Relaxed structures from a DFT study of Rh on Zn's site in ZnO (P63mc)

They can include metastable forms, forms that only their symmetry keeps from distorting, and reference structures, such as a clean host or a free molecule. Many lattices were held, and may come from another functional. Learned potentials proposed many of the starting structures, and made any amorphous part.

A supercell with the defect (70 O, 1 Rh and 69 Zn atoms, charge +2, net moment 1 μB), relaxed in HSE06:
140
Lattice="0 11.2078 -5.2115 8.0885 -8.4059 -5.2115 -8.0885 -8.4059 -5.2115" pbc="T T T"
O -0.003 -9.325 -13.675
O -0.007 -3.721 -13.665
Zn -0.005 -7.459 -13.033
Zn -1.596 -4.684 -13.047
Zn 1.614 -4.633 -13.025
Zn 0.019 -1.87 -13.027
Zn 3.259 -1.856 -13.039
O 0.022 -13.068 -11.059
O -1.614 -10.252 -11.057
O -3.234 -7.465 -11.054
O 0.014 -7.469 -11.057
O -1.601 -4.675 -11.06
O 3.233 -1.871 -11.058
O 1.61 0.926 -11.061
O 4.85 0.933 -11.067
O -4.861 0.96 -11.055
O 1.61 -10.276 -11.035
O 3.246 -7.443 -11.008
O 1.631 -4.663 -11.046
O -0.026 -1.874 -11.038
O -1.637 0.915 -11.032
Zn -1.563 -12.106 -10.464
Zn 0.004 -14.938 -10.437
Zn 1.63 -12.143 -10.4
Zn -0.002 -9.323 -10.407
Zn -1.607 -6.559 -10.432
Zn 1.608 -6.524 -10.401
Zn -3.218 -3.849 -10.438
Zn 0.017 -3.748 -10.423
Zn 3.249 -3.731 -10.407
Zn -1.578 -0.913 -10.436
Zn 1.624 -0.938 -10.442
Zn 4.846 -0.931 -10.43
Zn -4.973 -0.849 -10.432
Zn 3.23 1.85 -10.427
Zn -6.496 1.9 -10.434
Zn -3.244 1.887 -10.418
Zn 0.004 1.862 -10.428
Zn 6.467 1.858 -10.43
O -3.296 -1.882 -10.203
O 3.252 -9.351 -8.505
O -1.601 -6.563 -8.453
O -4.834 -6.528 -8.456
O 1.59 -0.942 -8.457
O 4.845 -0.925 -8.453
O -6.491 1.903 -8.454
O 6.464 1.866 -8.453
O -1.605 -12.132 -8.433
O 1.624 -12.145 -8.432
O 0.003 -9.354 -8.434
O -3.236 -9.343 -8.447
O 1.621 -6.55 -8.43
O 4.864 -6.523 -8.394
O -3.116 -3.792 -8.352
O 0.031 -3.755 -8.445
O -6.419 -3.709 -8.44
O 3.261 -3.733 -8.419
O 6.486 -3.727 -8.422
O -0.023 1.84 -8.443
O -3.237 1.878 -8.439
O 3.223 1.858 -8.448
O 4.851 4.644 -8.446
O -4.844 4.675 -8.437
O -1.611 4.667 -8.427
O 1.616 4.66 -8.441
Zn -3.24 -13.082 -8.286
O -1.658 -0.994 -8.333
O -4.906 -0.806 -8.349
Rh -3.318 -1.89 -8.153
Zn -1.62 -10.254 -7.811
Zn 1.64 -10.271 -7.832
Zn 4.855 -10.273 -7.825
Zn -4.863 -10.246 -7.826
Zn -3.226 -7.478 -7.817
Zn 0.017 -7.497 -7.804
Zn 3.242 -7.496 -7.836
Zn -4.883 -4.718 -7.773
Zn 1.662 -4.693 -7.812
Zn 4.876 -4.659 -7.769
Zn -6.562 -1.877 -7.767
Zn 0.077 -1.938 -7.765
Zn 3.236 -1.854 -7.828
Zn 6.458 -1.849 -7.828
Zn 1.612 0.926 -7.821
Zn 4.849 0.938 -7.822
Zn -1.638 1.008 -7.762
Zn 0 3.727 -7.809
Zn 3.218 3.715 -7.824
Zn -3.23 3.763 -7.793
Zn -1.633 6.544 -7.829
Zn 1.595 6.52 -7.815
Zn -1.477 -4.764 -7.744
Zn -4.88 1.101 -7.738
O -3.271 -1.876 -6.105
O 3.226 -7.493 -5.851
O 6.49 -7.486 -5.857
O -0.001 9.347 -5.857
O -6.459 -7.451 -5.845
O -3.23 -7.469 -5.841
O -0.005 -7.484 -5.829
O -4.845 -4.667 -5.83
O -1.596 -4.682 -5.804
O 1.613 -4.681 -5.833
O -0.007 -1.883 -5.822
O 3.223 -1.849 -5.845
O -1.633 0.934 -5.818
O 1.608 0.935 -5.846
O -3.227 3.738 -5.821
O 0.004 3.735 -5.828
O 3.241 3.736 -5.834
O -1.632 6.536 -5.847
O 1.607 6.537 -5.83
O 4.86 -4.666 -5.746
Zn 4.856 -6.599 -5.272
Zn -3.221 -3.721 -5.269
Zn 3.194 -3.704 -5.251
Zn -1.654 -0.956 -5.283
Zn -4.847 -0.927 -5.27
Zn -1.616 -6.556 -5.183
Zn 1.618 -6.554 -5.213
Zn -4.842 -6.539 -5.196
Zn 0.012 -3.746 -5.172
Zn 1.605 -0.921 -5.203
Zn 4.849 -0.926 -5.218
Zn 3.228 1.848 -5.225
Zn -3.229 1.893 -5.153
Zn -0.001 1.868 -5.204
Zn -1.614 4.677 -5.198
Zn 1.616 4.667 -5.213
Zn -0.033 7.484 -5.236
O -3.23 -3.717 -3.293
O -1.637 -0.942 -3.305
O 0 -3.733 -3.209
O 3.214 -3.726 -3.22
O 1.61 -0.923 -3.233
O 0.014 1.877 -3.232
Zn -0.02 -1.853 -2.626
Zn -1.599 0.915 -2.63
Zn 1.626 0.94 -2.607
Zn 0.019 3.739 -2.616
